{"compound": "AgInAl₄Se₈", "space_group": "C2, #5", "method": "HSEsol", "formation energy from the elements [eV/atom]": -0.86}
{"compound": "Na₂CoO₃", "space_group": "Cmc2₁, #36", "method": "r²SCAN+rVV10", "volumetric mass density [g/cm^3]": 3.07, "energy relative to competing phases [meV/atom]": 42, "crystal binding energy relative to isolated atoms [eV/atom]": 4.10}
{"compound": "NaRhSn", "space_group": "P4/nmm, #129", "method": "r2SCAN", "atomic volume [Å³/atom]": 22.6}
{"compound": "L12 ZrAl3", "space_group": "Pm-3m", "method": "PBE", "net magnetization [μB per atom]": 0.00}
{"compound": "Mg₂MnO₃", "space_group": "Cmc2₁, #36", "method": "r²SCAN+U", "formation energy from the elements [eV/atom]": -2.60}
{"compound": "Na₂YTl", "space_group": "Fm3̄m, #225", "method": "r2SCAN", "calculated bandgap [eV]": 0.00}
{"compound": "SrCdSi", "space_group": "P6₃/mmc, #194", "method": "r2SCAN", "volumetric mass density [g/cm^3]": 4.76, "energy relative to competing phases [meV/atom]": -37, "crystal binding energy relative to isolated atoms [eV/atom]": 2.95, "N(E_F) [per eV per atom]": 0.07}
{"compound": "TlC3F", "space_group": "P-3m1", "method": "r²SCAN+rVV10", "atomic volume [Å³/atom]": 15.9}
{"compound": "CaNi3O6", "space_group": "C2/m", "method": "r²SCAN+U", "atomic volume [Å³/atom]": 11.4}
{"compound": "Gd₂UO₄Se", "space_group": "R3̄m, #166", "method": "r2SCAN", "atomic volume [Å³/atom]": 16.4}
{"compound": "AsCl5", "space_group": "Pmmn", "method": "rev-vdW-DF2", "formation energy from the elements [eV/atom]": -0.58}
{"compound": "Sc4Zr3O12", "space_group": "R3", "method": "PBE", "volumetric mass density [g/cm^3]": 4.76, "energy relative to competing phases [meV/atom]": 15, "crystal binding energy relative to isolated atoms [eV/atom]": 7.29}